According to optB88-vdW, WReS2Se2 (P3m1, trigonal) has a V/N of 20 A^3/atom.
At the LDA level, InAlN2 (indium aluminum nitride) (P3m1, trigonal) ((0001)-plane biaxial strain: +1.5%, cell clamped out of plane) (remark: doubtful) shows an εs of 11.
According to revPBE, FeCo2NiB4 (Pm) (-3% biaxial strain in the (100) plane) has a magnetic moment of 0.0 μB per atom.
According to PBE, an atomically thin sheet of ZrS2 (zirconium sulfide) (uniaxial strain εxx = -0.75%, x ∥ shortest lattice vector) has a lowest zone-centre optic mode frequency (negative when imaginary) of 144.4 cm^-1.
At the PBE level, CaLaInO4 (calcium lanthanum indium oxide) (I4mm, tetragonal) shows an E_form of -2.4 eV per atom.
According to TPSS, Mg5ZnO6 (magnesium zinc oxide) (Cmmm, orthorhombic) has a V/N of 10 A^3/atom.
In the lab, unstrained SrTiO3 (Pm-3m) shows a band gap of 3.2 eV (298 K). At the GLLB-SC level, cubic perovskite SrTiO3 ((001)-plane biaxial strain: +1.6%, cell clamped out of plane) shows a calculated Eg of 3.9 eV.
According to Stillinger-Weber (force field), ZnHgSSe (R3m, rhombohedral) ((0001)-plane biaxial strain: +0.5%) has an E(ε) − E(0) of 0.463 meV atom⁻¹ and an average in-plane normal stress (+ tensile, − compressive) of 0.619 GPa.